According to HISS, the hafnium self-interstitial (Hf_{i}) in monoclinic HfO2 (space group P2_1/c, #14) (net magnetization 0 μB (q = 0), 1 μB (q = -1)) (remark: a lower electronic state was found; such values missed their lab check) has a Franck–Condon relaxation energy in charge state 0 after a vertical transition from charge state -1 of 0.75 eV, a Huang-Rhys parameter for charge state 0, from the relaxed geometry of charge state -1 of 45, an effective vibrational energy ħΩ of the charge 0 state along the 0/-1 configuration coordinate of 11 meV and an effective vibrational energy ħΩ of the charge -1 state along the 0/-1 configuration coordinate of 17 meV. At the HISS level, silver substituting for silicon (Ag_{Si}) in 4H-SiC (space group P6_3mc, #186) (Si(h) site, total magnetization 3 μ_B (q = 0) and 2 μ_B (q = -1)) (remark: the spin is unsure; such values missed their lab check) shows a Franck–Condon relaxation energy in charge state 0 after a vertical transition from charge state -1 of 0.29 eV, a Huang-Rhys parameter for charge state 0, from the relaxed geometry of charge state -1 of 4.8, an effective vibrational energy ħΩ of the charge 0 state along the 0/-1 configuration coordinate of 50 meV, a Franck–Condon relaxation energy in charge state -1 after a vertical transition from charge state 0 of 0.29 eV, a Huang-Rhys parameter for charge state -1, from the relaxed geometry of charge state 0 of 4.7 and an effective vibrational energy ħΩ of the charge -1 state along the 0/-1 configuration coordinate of 52 meV. At the HSE06 level, boron in an interstitial position (B_{i}) in Si (net magnetization 0 μB (q = +1), 1 μB (q = 0)) (remark: one charge is never the lowest (negative U); from an extrapolated curve; such values missed their lab check) shows a Franck–Condon relaxation energy in charge state 0 after a vertical transition from charge state +1 of 0.65 eV and a Huang-Rhys parameter for charge state 0, from the relaxed geometry of charge state +1 of 31. According to r2SCAN, the silicon self-interstitial (Si_{i}) in beta-Si3N4 (space group P6_3/m, #176) (net magnetization 0 μB (q = -2), 1 μB (q = -3)) (remark: a lower electronic state was found; such values missed their lab check) has a Franck–Condon relaxation energy in charge state -2 after a vertical transition from charge state -3 of 1.38 eV. According to DD-r2SCAN, the hydrogen-boron pair (H_{i}–B_{Si}) in low quartz (SiO2) (net magnetization 1 μB (q = -1), 0 μB (q = -2)) (remark: one charge is never the lowest (negative U); it has rearranged away from the named sites; the pair isn't bound at some charges; such values missed their lab check) has a Franck–Condon relaxation energy in charge state -1 after a vertical transition from charge state -2 of 2.93 eV and a Franck–Condon relaxation energy in charge state -2 after a vertical transition from charge state -1 of 2.91 eV. At the HISS level, silicon substituting for nitrogen (Si_{N}) in GaN (net magnetization 0 μB (q = +3), 1 μB (q = +2)) (remark: it has rearranged away from the named sites; one charge is never the lowest (negative U); the same atoms are lower as another defect; such values missed their lab check) shows a Franck–Condon relaxation energy in charge state +3 after a vertical transition from charge state +2 of 0.68 eV, a Huang-Rhys parameter for charge state +3, from the relaxed geometry of charge state +2 of 22, an effective vibrational energy ħΩ of the charge +3 state along the +3/+2 configuration coordinate of 26 meV, a Franck–Condon relaxation energy in charge state +2 after a vertical transition from charge state +3 of 0.70 eV, a Huang-Rhys parameter for charge state +2, from the relaxed geometry of charge state +3 of 22 and an effective vibrational energy ħΩ of the charge +2 state along the +3/+2 configuration coordinate of 26 meV. At the HISS level, the vacancy-vacancy pair (V_{Zn}–V_{O}) in ZnGaInO4 (space group P2/m, #10) (ordered cation arrangement, at the O site with 2 Ga and 2 Zn nearest neighbours, mean distance 1.99 Å, net magnetization 0 μB in charge state +2 and 1 μB in charge state +1, metastable structure in charge state +2) (remark: may be a broken-symmetry spin state; one charge is never the lowest (negative U); such values missed their lab check) shows a Franck–Condon relaxation energy in charge state +2 after a vertical transition from charge state +1 of 1.43 eV and a Franck–Condon relaxation energy in charge state +1 after a vertical transition from charge state +2 of 1.34 eV. At the HSE06 level, lithium substituting for zirconium (Li_{Zr}) in baddeleyite (ZrO2) (net magnetization 1 μB (q = -2), 0 μB (q = -3)) (remark: one charge is never the lowest (negative U); from an extrapolated curve; such values missed their lab check) shows a Franck–Condon relaxation energy in charge state -2 after a vertical transition from charge state -3 of 1.25 eV and a Huang-Rhys parameter for charge state -2, from the relaxed geometry of charge state -3 of 28.